First-principles data

Cu3HfTa3O12 (P2/c) / r2SCAN / density 8.41 g/cc / energy relative to the most stable decomposition products 22 meV per atom / atomization energy per atom 6.49 eV/atom / total DOS at the Fermi energy 0.28 per eV per atom
strontium beryllium fluoride SrBeF₄ (P2₁/c) / r2SCAN / formation energy from the elements -3.9 eV/atom
zirconium germanide Zr₄Ge₃ (I4̄3d) / r2SCAN / volume per atom 20 Å³ per atom
potassium sodium ruthenium oxide K₂NaRuO₅ (P3₁) / r2SCAN / magnetization M 0.0 μB per atom
lead cadmium sulfide Pb₂CdS₃ (P2₁/m) / r2SCAN+rVV10 / magnetization M 0.0 μB per atom
InGaS2 (R3m) / r2SCAN+rVV10 / formation energy from the elements -0.7 eV/atom
strontium calcium copper nitride SrCa₃Cu₄N₄ (P4̄m2) / r2SCAN / volume per atom 16 Å³ per atom
Na₄Cu₂SbP (Amm2), neutral V_{Cu} / r2SCAN / ΔM_tot per vacancy 0.99 Bohr magnetons
CsHf₂PTe₂ (P3̄m1), compare: mixture / BEEF-vdW against the same mixture relaxed again / BEEF-vdW decomposition energy ΔEd (compound minus competing-phase mixture) 78 meV per atom
LiCaLaWO₆(101) slab (P2₁) / r2SCAN / γ_surf 0.9 J/m²
cesium platinum tin telluride CsPt₅SnTe₂ (Cmmm) / r2SCAN / surface energy γ of the lowest-energy face in its most stable termination 0.25 J/m² / work function of the most stable termination of the lowest-energy surface 0.90 eV
cesium scandium hydride Cs₃Sc₂H₉ (R3̄c) / HSE06 / calculated electronic band gap 3.9 eV
Zr-Ti-Al compound Zr₂Ti₁₉Al₃₉ (Pmm2), Hᵢ / r2SCAN / E_bind (single H interstitial) 0.10 eV / change in cell volume induced by one extra hydrogen atom 1.2 Å^3 / total magnetic moment of the cell with one extra H atom relative to the pristine cell 0.00 Bohr magnetons
Co₇GeSi₁₇ (P2₁/m) / r2SCAN / calculated electronic band gap 0.0 eV
Cs₂Li₂Ni₃Mn₂O₆(AsO₄)₂ (P1̄) / r2SCAN+U+rVV10 / formation energy from the elements -1.8 eV/atom
indium titanium oxide In₂Ti₅O₁₂ (C2/m) / HSE06 / calculated minimum vertical gap between the valence and conduction bands 3.00 eV
Ca-Cu-Au compound Ca₂CuAu₂ (C2/c) / r2SCAN / magnetization M 0.0 μB per atom
NaY₂I₂Cl (I4/mmm) / r2SCAN+rVV10 / density 4.41 g/cc / energy relative to the most stable decomposition products 120 meV per atom / atomization energy per atom 3.71 eV/atom
copper beryllium gallium selenide CuBe₂GaSe₄ (I4̄2m) / r2SCAN / K0 75 GPa
rubidium scandium sulfide Rb₃Sc₈S₁₂ (P3̄m1) / r2SCAN+rVV10 / density 3.22 g/cc / energy relative to the most stable decomposition products 20 meV per atom / atomization energy per atom 5.29 eV/atom / total DOS at the Fermi energy 0.29 per eV per atom
yttrium osmium germanide Y₅Os₄Ge₁₀ (P4/mbm), (101) face / r2SCAN / γ_surf 1.5 J/m²
ReRuOs2 (Cmcm) / r2SCAN / K0 400 GPa
potassium niobium selenide KNbSe₂ (P6₃/mmc) / r2SCAN+rVV10 / density 5.33 g/cc / energy relative to the most stable decomposition products 7 meV per atom / atomization energy per atom 4.47 eV/atom
Na₂MgGeO₄ (Pc) / HSE06 / magnetization M 0.0 μB per atom
BaLaMgTaO₆ (R3) / HSE06 / formation energy from the elements -3.2 eV/atom
sodium lanthanum oxide Na₃LaO₃ (R3̄) / HSE06 / calculated minimum vertical gap between the valence and conduction bands 4.46 eV / calculated Eg^SOC 4.30 eV
gallium zirconium nitride GaZr₄N₄ (Cmcm), neutral V_{Ga} / r2SCAN / ΔM_tot per vacancy 0.00 Bohr magnetons
cadmium tantalum oxide Cd₂Ta₂O₇ (Fd3̄m) / PBE0 / Eg (PBE0) 4.36 eV [experimental value: band gap = 3.35 eV]
Zr25Pd3Ge12 (I4/mcm) / r2SCAN / density 7.29 g/cc / energy relative to the most stable decomposition products 92 meV per atom / atomization energy per atom 5.75 eV/atom / total DOS at the Fermi energy 0.75 per eV per atom
iridium oxide IrO (P4₂/mmc) / r2SCAN / formation energy from the elements -0.3 eV/atom
sodium tantalum gallium phosphide Na₁₀TaGaP₆ (Cm) / r2SCAN / volume per atom 23 Å³ per atom
scandium indium selenide ScInSe₂ (P6₃/mmc), (0001) face / r2SCAN+rVV10 / ionization energy 4.4 eV